{"formula": "Tm2Te3", "sg": "No. 70", "xc": "r2SCAN+rVV10 shifted to the HSE06 gap", "refractive index at 589 nm (along a)": 3.62, "refractive index at 589 nm (along b)": 3.55, "refractive index at 589 nm (along c)": 3.57}
{"formula": "Sr8PtSi2O14", "sg": "No. 5", "xc": "r2SCAN", "mean Bader charge (Sr) [e]": 1.61, "mean Bader charge (Pt) [e]": 1.44, "mean Bader charge (Si) [e]": 3.28, "mean Bader charge (O) [e]": -1.49}
{"formula": "Ni2GaGe2", "sg": "No. 59", "xc": "r2SCAN", "plasma frequency [eV]": 5.05, "rms Fermi velocity [×10⁵ m/s]": 6.78, "resistivity times mean free path [×10⁻¹⁶ Ω m²]": 14.1, "lowest plasma frequency [eV]": 3.72, "highest plasma frequency [eV]": 5.60, "resistivity times mean free path along best axis [×10⁻¹⁶ Ω m²]": 11.5}
{"formula": "C10H16Br2N2O2S", "sg": "No. 2", "xc": "r2SCAN+rVV10", "field gradient Vzz (S) [×10²¹ V/m²]": -17.9, "field gradient's asymmetry (S)": 0.06, "quadrupole coupling size (S) [MHz]": 30.1, "highest NQR line (S) [MHz]": 15.0}
{"formula": "V3Mn2Al", "sg": "No. 99", "xc": "r2SCAN", "unscreened plasma energy of free electrons [eV]": 3.29, "least unscreened plasma energy over polarisations [eV]": 1.80, "lowest plasmon [eV]": 16.70, "sunlight absorbed by an opaque piece [%]": 44, "daylight through a 10 nm film [%]": 19, "width of hyperbolic range [eV]": 0.00}
{"formula": "TaW4", "sg": "No. 87", "xc": "r2SCAN", "resistivity times mean free path along worst axis [×10⁻¹⁶ Ω m²]": 10.7}
{"formula": "Sr2Au15Sn2", "sg": "No. 166", "xc": "r2SCAN", "reflectance (450 nm) [%]": 51, "reflectance (550 nm) [%]": 58, "reflectance (633 nm) [%]": 67, "reflectance (650 nm) [%]": 68}
{"formula": "Mn5Fe4O12", "sg": "No. 2", "xc": "r2SCAN+U", "other spins edge below the valence band top [eV]": 0.85, "other spins edge above the conduction band bottom [eV]": 1.91}
{"formula": "Y4CoGe8", "sg": "No. 25", "xc": "r2SCAN", "states at the Fermi level [per eV per atom]": 0.37}
{"formula": "2H-MoS2", "sg": "P63/mmc", "xc": "r2SCAN+rVV10", "mean Bader basin volume (Mo) [Å³]": 12.4, "mean Bader basin volume (S) [Å³]": 20.9}
{"formula": "PtCuAu", "sg": "Cmcm", "xc": "r2SCAN", "colour CIELAB (L*)": 84, "colour CIELAB (a*)": -2, "colour CIELAB (b*)": 7, "colour CIELAB (C*)": 8}
{"formula": "Sc6MgSb2", "sg": "No. 189", "xc": "r2SCAN", "states at Fermi level with spin-orbit coupling [per eV per atom]": 0.74}